- Ti5CN4 [R-3m]: r2SCAN+rVV10 mean atomic volume 9.6 Å^3/atom
- CaNiGa4 [Cmcm], (112) surface, no spin: r2SCAN surface energy γ 1.02 J m⁻²